Q: What does rev-vdW-DF2 give for Ni substituting for Co (site 2 of 4) in TaNbW2Co8 in P3m1 (1 in 24)?
A: The DOS near EF (about ±0.4 eV) is 1.500 states/eV per atom.

Task: estimate the DFT-LDA result for monoclinic LaTaO₄ in No. 14 (remark: doubtful: it includes the strain energy of another functional's geometry).
Answer: ΔEf -3.63 eV/atom

Task: estimate the HSE03 result for the NaN₃(101̄0) surface in No. 166 (slab thickness = 10.5 Å).
Answer: calculated Eg (direct) 2.408 eV

Task: estimate the r2SCAN meta-GGA result for the (11-20) surface of BaPdCuGa in R3m (8.7 Å film).
Answer: DOS near EF (about ±0.2 eV) 0.642 states/eV per atom

Task: estimate the PBEsol+D3 result for the Cd₃Hg₂Te₅(100) surface in No. 44 (slab thickness = 6.9 Å) (remark: doubtful: it includes the strain energy of another functional's geometry).
Answer: surface energy σ 0.41 J/m2

Q: What does r2SCAN meta-GGA give for a neutral In vacancy in CoNiInSb in Pmma (32-atom cell)?
A: The mean outward relaxation of the nearest neighbours around the defect is -0.079 Å and the maximum atomic displacement in the host lattice is 0.103 Å.

Q: What does HSE06 hybrid DFT give for TaNbPt₆ in No. 25 (remark: doubtful: it includes the strain energy of another functional's geometry)?
A: The mixing energy relative to TaPt₃ and NbPt₃ in the Pmmn structure is -0.046 meV/atom.

Q: What does PET-MAD-S 1.6+D3(BJ) (machine-learned potential) give for MgSb₂F₈ in No. 12?
A: The minimum optical phonon frequency ω_min at the Γ point (imaginary modes negative) is 61.57 cm^-1.